Simulation summary

[HISS+SOC] YScAu2Ga2, thin film exposing the (11-20) face, thickness of about 9 Å, with substitution of the outermost Au by Cu: electron work function = 4.16 eV
[DFT (LDA)] (101) Sc5Ni4Zn surface in P4/mmm, #123, film 12.4 angstroms in thickness: electron work function = 3.86 eV
[HISS] (110) V4WIr5 surface in P4/mmm, #123, film 3.9 angstroms in thickness: electron work function = 4.75 eV
[DFT (LDA)] ScZrRuIn in P4mm, (110) surface, 4.5 Å film: electron work function = 4.12 eV
[HISS] Pd2Te2SeS, sheet (remark: doubtful): electron work function = 6.40 eV
[DFT-r2SCAN] Ti4FeNi, thin film exposing the (110) face, film thickness ~8 Å: electron work function = 4.13 eV
[r2SCAN+SOC] SrZnSn2 in P21/m, (010) surface, 4.5 Å film: electron work function = 4.05 eV
[HSEsol] Ag3Al7 in C2/m, (110) surface, 5.8 Å film: electron work function = 4.14 eV
[DFT-PBEsol] (100) RuSn2 surface in I4/mcm, #140, film 6.4 angstroms in thickness: electron work function = 4.07 eV
[BEEF-vdW] Ag3CuAl2, thin film exposing the (110) face, ≈9-Å-thick layer with the outermost Ag substituted by Pt, indices in the ordered crystal's lattice basis (remark: doubtful): electron work function = 4.73 eV
[HISS] (111) Cu3Au-type MnPd3 surface, film 6.7 angstroms in thickness: electron work function = 4.81 eV
[optB88-vdW] (100) Ti4N5 surface in I4/m, #87, film 9.9 angstroms in thickness: electron work function = 3.48 eV
[DFT-HSE06] Sc4Ag2ZnGa in R-3m, (11-20) surface, 9.5 Å film: electron work function = 3.80 eV
[DFT-r2SCAN] IrSiTe in P21/c, (001) surface, 14.5 Å film: electron work function = 4.63 eV
[r2SCAN+SOC] BaAsF in Cmcm, (001) surface, 4.3 Å film: electron work function = 3.51 eV
[DFT-r2SCAN] EuGa2Al2 in I4/mmm, (100) surface, 4.2 Å film: electron work function = 3.95 eV
[DFT (LDA)] Cu2Bi2O2SSe in P4mm, #99, 2D form, N = 3 layers (remark: doubtful): electron work function = 6.15 eV
[DFT-HSE06] HfTiSSe3, Ga substituting for Ti in a sheet, 1 in 6: electron work function = 6.28 eV
[TM] Sn6AsTe3S2 in C2/m, (010) surface, 19.1 Å film: electron work function = 4.49 eV
[DFT-r2SCAN] (100) SrRuAgP surface in P4/nmm, #129, film 4.0 angstroms in thickness: electron work function = 3.95 eV
[DFT-PBEsol] CoCuSn4, thin film exposing the (11-20) face, ≈9-Å-thick layer, film plane {110} in the underlying cubic frame, outermost Sn exchanged for Al: electron work function = 4.34 eV
[HISS] (110) Mn2CoZn surface in P4mm, #99, film 6.0 angstroms in thickness (remark: doubtful: the run may have ended in a false, metastable or unconverged electronic or spin state): electron work function = 4.63 eV
[DFT-r2SCAN] BaSr, (001) film, about 10 Å thick, with Ca for the outermost Ba: electron work function = 2.68 eV
[HISS] Mo2RhNi in Pmmm, (110) surface, 4.4 Å film: electron work function = 4.79 eV
[SCAN+rVV10] MgIrGe in P4/nmm, (100) surface, 12.2 Å film: electron work function = 4.46 eV
[DFT (LDA)] FeCo3Ni8 in P-31m, (10-10) surface, 7.4 Å film: electron work function = 4.34 eV
[r2SCAN+rVV10] (010) La3NiSi3 surface in Imm2, #44, film 6.5 angstroms in thickness: electron work function = 3.70 eV
[DFT-PBEsol] CaZnIn4, thin film exposing the (110) face, roughly 13 angstroms thick, using the ordered phase's crystallographic axes: electron work function = 3.65 eV
[r2SCAN+SOC] (100) Au2InSn surface in Pmmn, #59, film 4.2 angstroms in thickness: electron work function = 4.29 eV
[DFT-PBEsol] Sc2As in P4/nmm, (100) surface, 11.8 Å film: electron work function = 3.44 eV
[vdW-DF2] Rh2O3(II), (010)-oriented surface, film 7.7 angstroms in thickness: electron work function = 5.76 eV
[DFT-PBEsol] HfPt4S2Se8, selenium-site bromine (BrSe) (site 6 of 8) in a sheet, on 1 of 16 sublattice sites (remark: doubtful: this method may have relaxed the cell to another structure than the given one): electron work function = 4.59 eV